Formula & Symmetry & Case & Theory & ⟨δ⟩ relative to Ir metal [mm/s] \\
\hline
Ba$_4$CaIr$_3$O$_{12}$ & C2/m & iridium-193 Mössbauer spectra & r²SCAN & -0.21 \\
Hf$_2$CoIr$_2$CuGa$_2$ & P$\bar{4}$m2 & iridium-193 Mössbauer spectra & r²SCAN & 0.95 \\
Ca$_2$Ir$_2$GaSn$_3$ & Cm & iridium-193 Mössbauer spectra & r²SCAN & 0.09 \\
Fe$_3$Co$_2$Ir$_3$ & Pmmm & iridium-193 Mössbauer spectra & r²SCAN & 0.50 \\
Sc$_2$Ir$_3$Ga$_9$ & Cmcm & iridium-193 Mössbauer spectra & r²SCAN & -0.23 \\
Y$_2$TiIr$_4$Ge$_3$ & P$\bar{4}$m2 & iridium-193 Mössbauer spectra & r²SCAN & 0.43 \\
La2Ir5Ga4 & Fmmm & 193Ir Mössbauer spectrum & r²SCAN & -0.05 \\
La$_2$RuIr$_3$As$_4$ & P$\bar{4}$m2 & iridium-193 Mössbauer spectra & r²SCAN & -0.24 \\